Calculated properties

Compound; Symmetry; Method; Shear modulus [GPa]; Young's modulus of elasticity [GPa]
rock salt NpTe; -; DFT (r2SCAN); 30.1; 77
AlSiTe3; P-31m; r²SCAN+rVV10; 18; 46
KCrO2; R-3m; DFT (r2SCAN); 80; 199
Gd2Si2B3; Immm; DFT-PBE; 69; 171